Computed values

crystal	symmetry	case	functional	remark	result
amorphous InGaZnO4	-	O atom (bonded to 1 In, 1 Ga and 2 Zn; 3.91 Å from the defect) at interstitial H (charge +1; as a hydroxyl; nearest metals Zn at 2.2 Å, Zn at 2.4 Å, Zn at 2.7 Å, In at 2.7 Å and In at 2.9 Å)	r2SCAN	such values missed their lab check; a learned potential made the glass	oxygen-17 quadrupolar coupling C_Q -1.31 MHz; η (EFG) 0.86
gaseous AuBr2	-	name: gold dibromide	binary-encounter-Bethe (BEB) theory on Hartree-Fock orbitals with an ωB97M-V threshold	not checked against measurements; Hartree-Fock's electronic state may differ from DFT's	total electron impact ionisation cross-section at 10 eV 0.0143 Å²; total electron impact ionisation cross-section at 12 eV 0.326 Å²; total electron impact ionisation cross-section at 15 eV 2.03 Å²; total electron impact ionisation cross-section at 20 eV 5.03 Å²; total electron impact ionisation cross-section at 30 eV 8.90 Å²; total electron impact ionisation cross-section at 50 eV 11.8 Å²
single gas-phase pair of neutral C and S atoms	-	lowest-energy state found, with respect to the isolated atoms	scalar-relativistic ωB97M-V	not checked against measurements	V(r = 0.8 Å) 64.15 eV; V(r = 0.9 Å) 34.70 eV; V(r = 1 Å) 16.01 eV; V(r = 1.1 Å) 4.751 eV; V(r = 1.2 Å) -1.745 eV; V(r = 1.3 Å) -5.251 eV
the reaction Ru(CH3C(CH2)C(CH2)CH2)(CO)3* → Ru(CO)3* + CH3C(CH2)C(CH2)CH2* on Al-terminated RuAl(100)	-	-	harmonic transition-state theory on rev-vdW-DF2	this method missed its lab check on barriers	lg(k_fwd/s⁻¹) at 200 °C 12.6; lg(k_fwd/s⁻¹) at 300 °C 12.6; lg(k_fwd/s⁻¹) at 400 °C 12.7; base-10 logarithm of the per-site reverse rate constant in s⁻¹ at 300 °C and unit coverages 0.2
single As-for-Ni substitution 1.7 Å under the mixed Ni–Si termination of NiSi(111)	-	axes chosen so that b < a < c	BEEF-vdW on rescaled rev-vdW-DF2 geometries	the same calculation in rev-vdW-DF2 missed its lab check on pure metals; metastable, as the impurity lies over 1 eV lower away from the site	formation energy of substitutional As on the Ni site relative to AsH3(g) − 3/2 H2(g) and ferromagnetic Ni(s) 1.89 eV
Al3Li	Pm-3m, no. 221	off-center Cl on the Li site	LAK + defect scattering theory	not checked against measurements	dρ_0/dc (c → 0) 9.32 μΩ cm per at.%
Ir(acac)(CO)2 adsorbed on Ir(111) precovered with 2.5 acac per nm²	-	1.61 nm² cell, acac: acetylacetonate	rev-vdW-DF2	-	shortest bond between an Ir atom of the adsorbate and an Ir atom of the surface 2.61 angstrom; shortest C-Ir distance (adsorbate C, surface Ir) 1.92 angstrom; longest carbon-carbon bond length in the adsorbate 1.51 angstrom; internal Ir-O bond length of the adsorbate 2.07 angstrom; longest carbon-oxygen bond length in the adsorbate 1.29 angstrom; longest iridium-carbon bond length in the adsorbate 2.05 angstrom
P42/mnm SnO2 containing 8.6×10²⁰ F atoms/cm³ in place of 1.56% of the O atoms	-	without spin-orbit coupling, periodic arrangement of neutral dopant atoms, undoped bulk r2SCAN cell dimensions	r2SCAN	the same calculation in HSE06 missed its lab check	ΔEBM (pristine host, rigid-band model, equal electron density) 1.279 eV; electron optical mass (pristine host, rigid-band model, same carrier concentration) 0.377 m0; unscreened plasmon energy of the undoped host at matched electron density in the rigid-band approximation (RBA) 1.78 eV
pristine (0001) facet of α-phase Al2O3	-	surface Al atom (bonded to 3 O, and to N of the adsorbate; 0.3 Å above the adsorbate-free surface's top heavy atom; one of 3 alike) beside intact adsorbed Hf(NEtMe)4, at a coverage of 0.73/nm²	r²SCAN ΔSCF on r²SCAN+rVV10 geometries	its lab check passed, but had no case like this	binding energy offset of the aluminum 2p3/2 photoemission peak from the substrate's own peak -0.70 eV; Al 2p3/2 BE shift from the substrate line (initial-state part only) -0.80 eV; Al 2p3/2 XPS shift due to final-state effects, measured from the substrate's own peak 0.10 eV
c-Si	-	Mn_Si defect, total magnetic moment 2 μB for q = +1 and 3 μB for q = 0	r2SCAN	may be a broken-symmetry spin state; such values missed their lab check	E(q = +1, Req of q = 0) − E(q = +1, Req of q = +1) 0.08 eV; dimensionless Huang–Rhys coupling constant S for the defect relaxing in charge state +1 from its charge 0 geometry 4.2; 1D effective phonon energy ħΩ, charge +1, +1/0 CCD 19 meV; E(q = 0, Req of q = +1) − E(q = 0, Req of q = 0) 0.05 eV; dimensionless Huang–Rhys coupling constant S for the defect relaxing in charge state 0 from its charge +1 geometry 2.7; 1D effective phonon energy ħΩ, charge 0, +1/0 CCD 17 meV
the reaction Ru(cymene)(chd)* → Ru(cyclo[C(C(CH3)2)CHCHC(CH3)CHCH])(chd)* + H* on Ru(0001) precovered with 5.0 H per nm²	-	1.59 nm² cell, chd: 1,3-cyclohexadiene, cymene: p-cymene	harmonic transition-state theory on RPBE//rev-vdW-DF2	the search may have missed a lower arrangement of the layer; may be too fast, as any rise to the separated fragments isn't counted; the reactant is unbound in this method, so this means little	lg(k_fwd/s⁻¹) at 200 °C 8.8; lg(k_fwd/s⁻¹) at 300 °C 9.5; lg(k_fwd/s⁻¹) at 400 °C 10.1
InMe3 adsorbed on bare rutile TiO2(110)	-	adsorbed without dissociation, 0.87/nm²	r²SCAN+rVV10	not checked against measurements; depends on the slab's thickness; at best metastable, as a reacted form is lower in r2SCAN+rVV10	ΔE_ads (negative means binding) -1.05 eV